Computed values

DFT-r2SCAN gives In13Zn2Ag3Ni6 in No. 156 a ρ_calc of 8.33 g cm⁻³, a cohesion energy of 3.08 eV per atom and a total DOS at the Fermi energy of 0.34 per eV per atom. r2SCAN+D4 predicts that UO6Se in No. 14 has a ρ_calc of 5.65 g cm⁻³ and a formation energy ΔEcp relative to the most competing phases of -11 meV/atom.